Calculated properties

Within r2SCAN meta-GGA, a neutral N vacancy in Ta3CN2 (R32) (24-atom cell) is found to have an avg. 1NN radial relaxation around the defect (+ outward, − inward) of 0.024 Å and a maximum change in position of a host atom of 0.031 Å.
A neutral S vacancy (site 3 of 5) in Pt3SeS5 (P3m1) (36-atom cell) was studied in PBE+D3(BJ), where its avg. 1NN radial relaxation around the defect (+ outward, − inward) equals 0.036 Å and its maximum change in position of a host atom equals 0.126 Å.
Within r2SCAN meta-GGA, a neutral P monovacancy (next to 1 Ga and 3 In) in trigonal indium gallium phosphide (In$_2$GaP$_3$) (P3m1, #156) (supercell of 24 atoms) is found to have an avg. 1NN radial relaxation around the defect (+ outward, − inward) of -0.159 Å and a maximum change in position of a host atom of 0.308 Å.
A neutral Zn monovacancy in tetragonal zinc chromium oxide (ZnCr$_2$O$_4$) (I4$_1$/amd, #141) (supercell of 28 atoms) was studied in DFT (PBE), where its avg. 1NN radial relaxation around the defect (+ outward, − inward) equals 0.097 Å and its maximum change in position of a host atom equals 0.098 Å.
A neutral O vacancy (site 1 of 5) in Ba2LaTaO6 (Pm) (30-atom cell) was studied in r2SCAN meta-GGA, where its avg. 1NN radial relaxation around the defect (+ outward, − inward) equals 0.220 Å and its maximum change in position of a host atom equals 0.311 Å.
Within DFT-LDA, a neutral Y monovacancy (site 2 of 2) in trigonal yttrium scandium aluminum nitride (Y$_2$Sc$_3$AlN$_6$) (P3m1, #156) (supercell of 36 atoms) is found to have an avg. 1NN radial relaxation around the defect (+ outward, − inward) of 0.158 Å and a maximum change in position of a host atom of 0.160 Å.
Within DFT (PBEsol), a neutral O vacancy (2-fold site) in CsRbPb2Sn2O7 (P3) (26-atom cell) is found to have an avg. 1NN radial relaxation around the defect (+ outward, − inward) of -0.500 Å and a maximum change in position of a host atom of 0.509 Å.
A neutral Ge vacancy (site 4 of 6) in SnSi5Ge6 (P3m1) (36-atom cell) was studied in DFT (PBE), where its avg. 1NN radial relaxation around the defect (+ outward, − inward) equals -0.625 Å and its maximum change in position of a host atom equals 2.088 Å.
Within DFT (PBE), a neutral Bi monovacancy in tetragonal lanthanum bismuth antimonide (La$_4$BiSb) (I4mm, #107) (supercell of 30 atoms) is found to have an avg. 1NN radial relaxation around the defect (+ outward, − inward) of -0.004 Å and a maximum change in position of a host atom of 0.057 Å.
Within DFT-LDA, a neutral K monovacancy in rhombohedral potassium rubidium tin oxide (KRbSn$_2$O$_3$) (R$\bar{3}$m, #166) (supercell of 28 atoms) is found to have an avg. 1NN radial relaxation around the defect (+ outward, − inward) of 0.178 Å and a maximum change in position of a host atom of 0.178 Å.
A neutral Na monovacancy in tetragonal sodium chromium nitride (NaCrN$_2$) (I$\bar{4}$2d, #122) (supercell of 32 atoms) was studied in DFT (PBE), where its avg. 1NN radial relaxation around the defect (+ outward, − inward) equals 0.065 Å and its maximum change in position of a host atom equals 0.342 Å.
Within r2SCAN meta-GGA, a neutral Cu vacancy in Cu2H (C2/m) (36-atom cell) is found to have an avg. 1NN radial relaxation around the defect (+ outward, − inward) of 0.037 Å and a maximum change in position of a host atom of 0.221 Å.
A neutral Te monovacancy (site 3 of 6) in trigonal WMo$_3$Se$_2$Te$_6$ (P3m1, #156) (supercell of 36 atoms) was studied in rev-vdW-DF2, where its avg. 1NN radial relaxation around the defect (+ outward, − inward) equals 0.112 Å and its maximum change in position of a host atom equals 0.188 Å.
Within DFT-LDA, neutral antisite P on the Ga sublattice in gallium phosphide (GaP) (supercell of 32 atoms) is found to have an avg. 1NN radial relaxation around the defect (+ outward, − inward) of 0.052 Å and a maximum change in position of a host atom of 0.052 Å.
Within r2SCAN meta-GGA, a neutral Cu monovacancy in tetragonal CuBS$_2$ (I$\bar{4}$2d, #122) (supercell of 32 atoms) is found to have an avg. 1NN radial relaxation around the defect (+ outward, − inward) of -0.077 Å and a maximum change in position of a host atom of 0.088 Å.
A neutral O monovacancy (4-fold site) in hexagonal indium manganese oxide (InMnO$_3$) (P6$_3$/mmc, #194) (supercell of 30 atoms) was studied in DFT (PBEsol) (remark: not the ground state), where its avg. 1NN radial relaxation around the defect (+ outward, − inward) equals -0.061 Å and its maximum change in position of a host atom equals 0.090 Å.
A neutral Hg-on-Ge antisite in V6HgGe (Pm-3) (32-atom cell) was studied in DFT (PBEsol), where its avg. 1NN radial relaxation around the defect (+ outward, − inward) equals 0.121 Å and its maximum change in position of a host atom equals 0.127 Å.
A neutral Si monovacancy (site 4 of 4) in orthorhombic GeSi$_4$C (Imm2, #44) (supercell of 30 atoms) was studied in DFT-LDA (remark: doubtful: the result may have an error that comes from the set-up or the analysis), where its avg. 1NN radial relaxation around the defect (+ outward, − inward) equals 0.437 Å.
Within DFT (PBEsol), a neutral Y-on-Sc antisite (site 1 of 2) in Y2Sc3N5 (C2/m) (30-atom cell) is found to have an avg. 1NN radial relaxation around the defect (+ outward, − inward) of 0.066 Å and a maximum change in position of a host atom of 0.077 Å.
A neutral Hf monovacancy (site 1 of 2) in tetragonal hafnium zirconium oxide (Hf$_3$ZrO$_8$) (I$\bar{4}$2m, #121) (supercell of 24 atoms) was studied in DFT (PBE), where its avg. 1NN radial relaxation around the defect (+ outward, − inward) equals 0.129 Å and its maximum change in position of a host atom equals 0.184 Å.
Within r2SCAN+D3(BJ), a neutral Se-on-Te antisite (next to 1 Se and 1 Te) in TeSe (P2) (24-atom cell) is found to have an avg. 1NN radial relaxation around the defect (+ outward, − inward) of -0.075 Å and a maximum change in position of a host atom of 0.093 Å.
A neutral Nb monovacancy (5-fold site) in monoclinic Zr$_2$Nb$_3$SiCN$_3$ (Cm, #8) (supercell of 30 atoms) was studied in DFT (PBEsol), where its avg. 1NN radial relaxation around the defect (+ outward, − inward) equals 0.057 Å and its maximum change in position of a host atom equals 0.339 Å.
A neutral Cu monovacancy in tetragonal potassium copper hydride (KCuH$_3$) (I4/mcm, #140) (supercell of 30 atoms) was studied in r2SCAN meta-GGA, where its avg. 1NN radial relaxation around the defect (+ outward, − inward) equals 0.606 Å and its maximum change in position of a host atom equals 1.033 Å.
A neutral F monovacancy in tetragonal calcium fluoride (CaF$_2$) (I4/mmm, #139) (biaxially strained by +1% in the (001) plane, cell of 24 atoms) was studied in DFT (PBE), where its avg. 1NN radial relaxation around the defect (+ outward, − inward) equals 0.021 Å and its maximum change in position of a host atom equals 0.032 Å.
Neutral antisite Si on the Nb sublattice in C11b NbSi$_2$ (I4/mmm, #139) (supercell of 27 atoms) was studied in DFT (PBEsol), where its avg. 1NN radial relaxation around the defect (+ outward, − inward) equals 0.071 Å and its maximum change in position of a host atom equals 0.094 Å.
Neutral antisite Fe on the Ni sublattice in monoclinic iron cobalt nickel boride (Fe$_2$CoNiB$_4$) (Pm, #6) (supercell of 32 atoms) was studied in DFT (PBE), where its avg. 1NN radial relaxation around the defect (+ outward, − inward) equals -0.023 Å and its maximum change in position of a host atom equals 0.048 Å.
Neutral antisite Si on the N sublattice in monoclinic Hf$_4$SiCN$_2$ (C2/m, #12) (supercell of 24 atoms) was studied in DFT (PBE), where its avg. 1NN radial relaxation around the defect (+ outward, − inward) equals 0.094 Å and its maximum change in position of a host atom equals 0.131 Å.
A neutral Mo monovacancy in hexagonal hafnium molybdenum nitride (HfMoN$_2$) (P$\bar{6}$m2, #187) (supercell of 32 atoms) was studied in DFT (PBEsol), where its avg. 1NN radial relaxation around the defect (+ outward, − inward) equals 0.197 Å and its maximum change in position of a host atom equals 0.357 Å.
Within PBE+D3(BJ), a neutral Pt vacancy (site 2 of 3) in Pt3S2Se4 (P3m1) (36-atom cell) is found to have an avg. 1NN radial relaxation around the defect (+ outward, − inward) of 0.099 Å and a maximum change in position of a host atom of 0.172 Å.
A neutral Si vacancy in β-Si3N4 (P63/m) (28-atom cell) was studied in DFT (PBE), where its avg. 1NN radial relaxation around the defect (+ outward, − inward) equals 0.130 Å and its maximum change in position of a host atom equals 0.188 Å.
A neutral Cd vacancy (site 2 of 3) in Mg3Cd3SeTe5 (P3m1) (36-atom cell) was studied in DFT (PBE), where its avg. 1NN radial relaxation around the defect (+ outward, − inward) equals -0.249 Å and its maximum change in position of a host atom equals 0.263 Å.
Neutral antisite Nb on the Ta sublattice (site 4 of 5) in monoclinic tantalum niobium nitride (Ta$_5$NbN$_6$) (Pm, #6) (supercell of 24 atoms) was studied in r2SCAN meta-GGA, where its avg. 1NN radial relaxation around the defect (+ outward, − inward) equals 0.014 Å and its maximum change in position of a host atom equals 0.018 Å.